When ordered In0.25Ga0.25Al0.5N in P-42m (sheared by +6.75% between the [110] and [001] axes) is calculated with PET-OMat-S+D3(BJ) (machine-learned potential), the strain-induced change in total energy is 22.50 meV per atom and the shear stress component is 8.941 GPa. We ran PBEsol+D3(BJ) on Hg3S2Te in C2 (P1 order with 13% unlike pairs) (remark: doubtful: it includes the strain energy of another functional's geometry) and found that its enthalpy of formation is -0.18 eV per atom. We ran rev-vdW-DF2 on CrTe2 (chromium ditelluride) in Pa-3 and found that its enthalpy of formation is -0.10 eV per atom. We ran PET-OMat-S (machine-learned potential) on Tl3SbCl6 in Fm-3m and found that its V/N is 36.3 A^3/atom. We ran SevenNet-l3i5 (machine-learned potential) on LaPd2Ge2 in I4/mmm and found that its V/N is 19.9 A^3/atom. We ran DFT (LDA) on SrSnF4 in P4/nmm and found that its harmonic mean of the directional hole effective masses is 2.171 m_e. We ran DFT (LDA) on In4Al2N3P3 in Cm and found that its DOS within ~0.4 eV of EF is 0.108 states/eV per atom. We ran rev-vdW-DF2 on hexagonal GST and found that its enthalpy of formation is -0.11 eV per atom. When Ge2Sb2Te5 (P-3m1) is measured, the formation enthalpy is -96.16 kJ/mol, or -0.1107 eV/atom (layered tetradymite-like, 298 K, silver-saturated, extrapolated from 455-505 K, EMF of galvanic cells). When wurtzite AlP in P63mc (-1.2% biaxial strain in the (11-20) plane) is calculated with WC (remark: without LO-TO splitting), the maximum zone-center phonon frequency (no LO-TO splitting) is 446 1/cm. We ran DFT-PBE on ordered Ga0.5In0.5As0.5Sb0.5 in R3m and found that its V/N is 29.8 A^3/atom. We ran DFT (LDA) on Al2GaAs3 in I-4m2 (+3% (110) biaxial strain) and found that its softest optical mode frequency at q = 0 (negative if unstable) is 79.09 1/cm. When Zr2N2O in I4/mmm is calculated with DFT-HSE06, the computed minimum direct band gap is 3.053 eV. When Sn4C3Ge in P3m1 (pressurized to 8 GPa) is calculated with DFT (LDA), the V/N is 17.2 A^3/atom. We ran DFT-PBEsol on Si8CGe7 in Amm2 (+2% [100] uniaxial strain) and found that its V/N is 19.9 A^3/atom. We ran DFT-PBE on PtCoSi in P6_3/mmc and found that its V/N is 12.6 A^3/atom. When Ti2STe3 in P3m1 (on the lattice of Mo2STe3) is calculated with optB88-vdW, the DOS within ~0.2 eV of EF is 0.610 states/eV per atom. We ran MACE-MPA-0 (machine-learned potential) on TaPd5 in F-43m (remark: without LO-TO splitting) and found that its maximum zone-center phonon frequency (no LO-TO splitting) is 335 1/cm. We ran SevenNet-0+D3(BJ) (machine-learned potential) on In2PAs in R3m and found that its V/N is 26.8 A^3/atom. We ran DFT-PBEsol on SrBaRhO4 in I4mm (-2.4% (001) biaxial strain) and found that its strain-induced change in total energy is 17.48 meV per atom and its mean in-plane stress (negative in compression) is -8.257 GPa. When ordered Cs0.5K0.5Br0.5I0.5 in P4mm is calculated with DFT-PBEsol, the modulus of rigidity (Hill average) is 4.79 GPa, the polycrystalline Young's modulus (Hill) is 12.40 GPa, the elastic stiffness coefficient c11 is 20.18 GPa, the elastic stiffness coefficient c12 is 13.40 GPa and the elastic stiffness coefficient c13 is 4.07 GPa. We ran SevenNet-0 (machine-learned potential) on TiFe3Ge8 in C222 and found that its V/N is 15.5 A^3/atom. We ran PET-OMAD-S (machine-learned potential) on a 2D slab of TaSe2 (tantalum diselenide) (remark: without LO-TO splitting) and found that its maximum zone-center phonon frequency (no LO-TO splitting) is 268 1/cm. When Cs2Al2Br3Cl3 in Fmm2 is calculated with HSE06@PBE, the computed electronic band gap is 2.01 eV. We ran GW (G₀W₀@PBEsol) on YScGaN3 in P3m1 and found that its computed minimum direct band gap is 2.685 eV.